According to DFT (PBE), the SnSi2Ge3(100) surface (space group I-4m2) (slab thickness 6.1 Å, H-passivated) has a conduction band minimum below the vacuum level of 3.3 eV.

According to WC, a thin film exposing the (001) face of NiSi (~8 Å thick, outermost Si replaced by Al) (remark: doubtful) has a D(E) averaged from about 0.2 eV below to about 0.2 eV above E_F of 0.376 states/eV per atom.

According to DFT (PBE), SbAs4P3 (space group R3m) (remark: doubtful: it includes the strain energy of another functional's geometry) has an energy relative to the composition-weighted average of AsP and SbAs in their R3m forms of 54.18 meV per atom.

According to PET-OMAD-S (machine-learned potential), GeC2Si7 (space group Cm) has a modulus of rigidity (Hill average) of 68.23 GPa, a modulus of elasticity (Hill average) of 171.1 GPa, a maximum phonon frequency at Γ (simulation cell) of 758.9 cm-1, an energy relative to the composition-weighted average of Ge3Si7 and C3Si7 in their Imm2 forms of 88.08 meV per atom, a Poisson's ratio (Voigt–Reuss–Hill average) of 0.254 and a hardness (Vickers, empirical estimate) of 10.30 GPa.

According to PBE0@PBE, a thin film exposing the (010) face of MgZn2S3 (roughly 12 Å in thickness, corresponding to a {110} face of the cubic parent) has a theoretical band gap E_g of 4.6 eV.

At the revTPSS level, N on the O site (N_{O}) (site 2 of 2) in ScAl3O6 (space group R3) (doped with 16.7% nitrogen) shows a net magnetic moment of the simulation cell (spin only) of 1 μB and a maximum local spin moment of 0.521 μB.

At the DFT (LDA) level, Al2PAs (space group R3m) shows a theoretical lowest direct band-gap energy E_dir of 1.971 eV.

According to r²SCAN+D4, a neutral Te antisite on the In site (Te_{In}) in ordered In0.25Ga0.75Te0.25Se0.75 (space group P3m1) ((0001) biaxial strain ε = -0.75% (indexed on the ordered crystal's axes), 32 atoms per cell) has a net magnetic moment of the simulation cell (spin only) of 1 μB and a maximum local spin moment of 0.305 μB.

At the hybrid DFT (HSE06) level, the (100) surface of Bi2Se3 (space group Pnma) (17.5 Å film) shows a theoretical band gap E_g of 1.5 eV. In experiments on bulk Bi2Se3 (phase not stated), the band gap is 0.3 eV (direct).

According to DFT (LDA), the TaW6(001) surface (space group C2/m) (d_slab = 21.1 Å) has a D(E) averaged from about 0.2 eV below to about 0.2 eV above E_F of 0.512 states/eV per atom.

At the PET-OMat-S (machine-learned potential) level, the AgAl(10-11) surface (space group R-3m) (d_slab = 10.2 Å) shows an E_surf of 0.9 J/m2.

According to SevenNet-l3i5 (machine-learned potential), a neutral In monovacancy (V_{In}) (4-fold site) in BaSrIn2O5 (space group Cc) (36-atom supercell, elemental reference states) has an E_f of 6.4 eV.

According to DFT (PBEsol), a neutral In vacancy in Cu2GaInO4 (space group P-3m1) (32-atom cell) has an average outward breathing displacement of the defect's nearest neighbours of 0.121 Å and a maximum host-atom displacement of 0.230 Å.

At the DFT (PBEsol) level, a neutral N antisite on the C site (N_{C}) in TiHfCN (space group P4/mmm) ((001) biaxial strain ε = -1% (indexed on the ordered crystal's axes), 32 atoms per cell) shows a D(E) averaged from about 0.4 eV below to about 0.4 eV above E_F of 0.285 states/eV per atom.

According to DFT (PBE), a freestanding sheet of W2MoS5Te (space group Cm) (number of layers: 2) (remark: doubtful) has a conduction band minimum below the vacuum level of 4.6 eV.

At the DFT (PBE) level, a neutral O monovacancy (V_{O}) (site 3 of 4) in Mg5ZnO6 (space group P2/m) (24-atom simulation cell) shows an average outward breathing displacement of the defect's nearest neighbours of -0.035 Å and a maximum host-atom displacement of 0.273 Å.

At the RPBE level, the ScVC2(11-20) surface (space group R-3m) (d_slab = 7.7 Å) shows a vacuum work function of 3.7 eV.

At the DFT (PBEsol) level, CdHgZnTe3 (space group P1) shows a theoretical band gap E_g of 0.3 eV.

According to DFT (LDA), AlGa7N8 (space group P3m1) (remark: doubtful: it includes the strain energy of another functional's geometry) has an E_f of -0.8 eV atom⁻¹.

According to DFT (PBEsol), the (11-20) surface of BeTiB (space group P-6m2) (6.6 Å film) has a theoretical band gap E_g of 0.0 eV.

According to r²SCAN+rVV10, the ilmenite LiNbO3(0001) surface (d_slab = 4.7 Å) has a conduction band minimum below the vacuum level of 2.4 eV. Measurements on LiNbO3 (R3c) find an electron affinity of 1.5 eV.

At the DFT (PBE) level, the neutral As self-interstitial (As_{i}) in GaAl5As6 (space group C2/m) (36-atom simulation cell) shows a D(E) averaged from about 0.4 eV below to about 0.4 eV above E_F of 0.224 states/eV per atom.

According to DFT (LDA), the Y2O3(0001) surface (space group R-3c) (d_slab = 7.6 Å) (remark: doubtful: it includes the strain energy of another functional's geometry) has an E_surf of 1.6 J/m2. In experiments on Y2O3 (cubic, Ia-3), the mean surface energy is 1.66 J/m² (surface enthalpy).

At the SCAN level, IrCo3Si4 (space group R3) shows a theoretical electronic gap between occupied and empty levels of 0.000 eV.